Computed values

When CaCd<sub>2</sub>As<sub>2</sub> (0001) [P-3m1]/SrMg<sub>2</sub>As<sub>2</sub> (0001) [P-3m1] is calculated with r2SCAN+rVV10 with HSE06 band edges, the band offset VBM(CaCd<sub>2</sub>As<sub>2</sub>) − VBM(SrMg<sub>2</sub>As<sub>2</sub>) is 0.597 eV and the band offset CBM(CaCd<sub>2</sub>As<sub>2</sub>) − CBM(SrMg<sub>2</sub>As<sub>2</sub>) is -0.356 eV.
When Cu<sub>3</sub>NbSe<sub>4</sub> (100) [P-43m]/GaAs (100) [F-43m], coincidence cell 2 is calculated with r2SCAN+rVV10 with HSE06 band edges, the band offset VBM(Cu<sub>3</sub>NbSe<sub>4</sub>) − VBM(GaAs) is -1.63 eV and the band offset CBM(Cu<sub>3</sub>NbSe<sub>4</sub>) − CBM(GaAs) is -0.792 eV.
When P-3m1 BaMg2Bi2(0001) on P-6m2 GaSe(0001) is calculated with r2SCAN+rVV10 with HSE06 band edges, the band offset VBM(BaMg<sub>2</sub>Bi<sub>2</sub>) − VBM(GaSe) is 1.86 eV and the band offset CBM(BaMg<sub>2</sub>Bi<sub>2</sub>) − CBM(GaSe) is 0.650 eV.
When ZnAl<sub>2</sub>S<sub>4</sub> (100) [Fd-3m]/Sc<sub>2</sub>O<sub>3</sub> (100) [Ia-3] is calculated with r2SCAN+rVV10 with HSE06 band edges, the band offset VBM(ZnAl<sub>2</sub>S<sub>4</sub>) − VBM(Sc<sub>2</sub>O<sub>3</sub>) is 1.70 eV and the band offset CBM(ZnAl<sub>2</sub>S<sub>4</sub>) − CBM(Sc<sub>2</sub>O<sub>3</sub>) is -0.570 eV.
We ran r2SCAN+rVV10 with HSE06 band edges on Pnma MoO3(100) on R-3m KLaS2(10-14) and found that its band offset VBM(MoO<sub>3</sub>) − VBM(KLaS<sub>2</sub>) is -2.51 eV and its band offset CBM(MoO<sub>3</sub>) − CBM(KLaS<sub>2</sub>) is -2.75 eV.
We ran r2SCAN+rVV10 with HSE06 band edges on LaSF (001) [P4/nmm]/Ba<sub>2</sub>ZnO<sub>3</sub> (001) [C2/c] and found that its band offset VBM(LaSF) − VBM(Ba<sub>2</sub>ZnO<sub>3</sub>) is 0.687 eV and its band offset CBM(LaSF) − CBM(Ba<sub>2</sub>ZnO<sub>3</sub>) is -1.43 eV.
When CdSe (100) [F-43m]/OsAs<sub>2</sub> (101) [Pnnm] is calculated with r2SCAN+rVV10 with HSE06 band edges, the band offset VBM(CdSe) − VBM(OsAs<sub>2</sub>) is -0.757 eV and the band offset CBM(CdSe) − CBM(OsAs<sub>2</sub>) is -0.621 eV.
When Fm-3m SrSe(100) on F-43m GaSb(100) is calculated with r2SCAN+rVV10 with HSE06 band edges, the band offset VBM(SrSe) − VBM(GaSb) is -1.94 eV and the band offset CBM(SrSe) − CBM(GaSb) is 0.384 eV.
We ran r2SCAN+rVV10 with HSE06 band edges on F-43m LuNiSb(110) on P-4m2 Ga2AsP(112) [zincblende (110)] and found that its band offset VBM(LuNiSb) − VBM(Ga<sub>2</sub>AsP) is 0.690 eV and its band offset CBM(LuNiSb) − CBM(Ga<sub>2</sub>AsP) is -0.726 eV.
When ZnGa<sub>2</sub>S<sub>4</sub> (100) [I-4]/BeSe (100) [F-43m] is calculated with r2SCAN+rVV10 with HSE06 band edges, the band offset VBM(ZnGa<sub>2</sub>S<sub>4</sub>) − VBM(BeSe) is -0.787 eV and the band offset CBM(ZnGa<sub>2</sub>S<sub>4</sub>) − CBM(BeSe) is -0.550 eV.
We ran r2SCAN+rVV10 with HSE06 band edges on BaGeF<sub>6</sub> (11-20) [R-3m]/KLaTe<sub>2</sub> (01-12) [R-3m], coincidence cell 2 and found that its band offset VBM(BaGeF<sub>6</sub>) − VBM(KLaTe<sub>2</sub>) is -5.45 eV and its band offset CBM(BaGeF<sub>6</sub>) − CBM(KLaTe<sub>2</sub>) is 1.15 eV.
We ran r2SCAN+rVV10 with HSE06 band edges on BaS (100) [Fm-3m]/CuGaS<sub>2</sub> (110) [I-42d] and found that its band offset VBM(BaS) − VBM(CuGaS<sub>2</sub>) is -0.912 eV and its band offset CBM(BaS) − CBM(CuGaS<sub>2</sub>) is -0.0305 eV.
We ran r2SCAN+rVV10 with HSE06 band edges on CoSb<sub>3</sub> (110) [Im-3]/CdTe (110) [F-43m] and found that its band offset VBM(CoSb<sub>3</sub>) − VBM(CdTe) is 0.854 eV and its band offset CBM(CoSb<sub>3</sub>) − CBM(CdTe) is 0.357 eV.
We ran r2SCAN+rVV10 with HSE06 band edges on Li<sub>2</sub>Se (110) [Fm-3m]/Sr<sub>3</sub>SiO (100) [Pnma] and found that its band offset VBM(Li<sub>2</sub>Se) − VBM(Sr<sub>3</sub>SiO) is -2.72 eV and its band offset CBM(Li<sub>2</sub>Se) − CBM(Sr<sub>3</sub>SiO) is 0.269 eV.
When K<sub>2</sub>HgO<sub>2</sub> (001) [I4/mmm]/CuAlSe<sub>2</sub> (110) [I-42d] is calculated with r2SCAN+rVV10 with HSE06 band edges, the band offset VBM(K<sub>2</sub>HgO<sub>2</sub>) − VBM(CuAlSe<sub>2</sub>) is 1.23 eV and the band offset CBM(K<sub>2</sub>HgO<sub>2</sub>) − CBM(CuAlSe<sub>2</sub>) is 2.21 eV.
We ran r2SCAN+rVV10 with HSE06 band edges on SrIn<sub>2</sub>P<sub>2</sub> (0001) [P6<sub>3</sub>/mmc]/YPO<sub>4</sub> (100) [I4<sub>1</sub>/amd] and found that its band offset VBM(SrIn<sub>2</sub>P<sub>2</sub>) − VBM(YPO<sub>4</sub>) is 4.52 eV and its band offset CBM(SrIn<sub>2</sub>P<sub>2</sub>) − CBM(YPO<sub>4</sub>) is -2.35 eV.
When Ba<sub>2</sub>SnO<sub>4</sub> (001) [I4/mmm]/SrS (100) [Fm-3m] is calculated with r2SCAN+rVV10 with HSE06 band edges, the band offset VBM(Ba<sub>2</sub>SnO<sub>4</sub>) − VBM(SrS) is -1.35 eV and the band offset CBM(Ba<sub>2</sub>SnO<sub>4</sub>) − CBM(SrS) is -0.342 eV.
We ran r2SCAN+rVV10 with HSE06 band edges on SrSe (100) [Fm-3m]/YNiBi (110) [F-43m] and found that its band offset VBM(SrSe) − VBM(YNiBi) is -1.97 eV and its band offset CBM(SrSe) − CBM(YNiBi) is 0.748 eV.
When Cu<sub>2</sub>HgSiS<sub>4</sub> (010) [Pmn2<sub>1</sub>]/SnS<sub>2</sub> (0001) [P-3m1] is calculated with r2SCAN+rVV10 with HSE06 band edges, the band offset VBM(Cu<sub>2</sub>HgSiS<sub>4</sub>) − VBM(SnS<sub>2</sub>) is 1.33 eV and the band offset CBM(Cu<sub>2</sub>HgSiS<sub>4</sub>) − CBM(SnS<sub>2</sub>) is 0.692 eV.
We ran r2SCAN+rVV10 with HSE06 band edges on NaInSe<sub>2</sub> (10-14) [R-3m]/Si<sub>3</sub>N<sub>4</sub> (10-10) [P31c] and found that its band offset VBM(NaInSe<sub>2</sub>) − VBM(Si<sub>3</sub>N<sub>4</sub>) is 0.430 eV and its band offset CBM(NaInSe<sub>2</sub>) − CBM(Si<sub>3</sub>N<sub>4</sub>) is -3.93 eV.
We ran r2SCAN+rVV10 with HSE06 band edges on TiPtGe (110) [F-43m]/Cu<sub>3</sub>VS<sub>4</sub> (110) [P-43m] and found that its band offset VBM(TiPtGe) − VBM(Cu<sub>3</sub>VS<sub>4</sub>) is 0.560 eV and its band offset CBM(TiPtGe) − CBM(Cu<sub>3</sub>VS<sub>4</sub>) is 0.0628 eV.
We ran r2SCAN+rVV10 with HSE06 band edges on P3221 SiO2(10-10) on Pnma NdBO3(100) (remark: 4f levels left out) and found that its band offset VBM(SiO<sub>2</sub>) − VBM(NdBO<sub>3</sub>) is -0.582 eV and its band offset CBM(SiO<sub>2</sub>) − CBM(NdBO<sub>3</sub>) is 0.860 eV.
We ran r2SCAN+rVV10 with HSE06 band edges on F-43m GaP(111)B on P-3m1 MgBr2(0001) and found that its band offset VBM(GaP) − VBM(MgBr<sub>2</sub>) is 3.61 eV and its band offset CBM(GaP) − CBM(MgBr<sub>2</sub>) is 0.367 eV.
We ran r2SCAN+rVV10 with HSE06 band edges on OsAl<sub>2</sub> (001) [I4/mmm]/NaF (100) [Fm-3m] and found that its band offset VBM(OsAl<sub>2</sub>) − VBM(NaF) is 8.28 eV and its band offset CBM(OsAl<sub>2</sub>) − CBM(NaF) is 0.482 eV.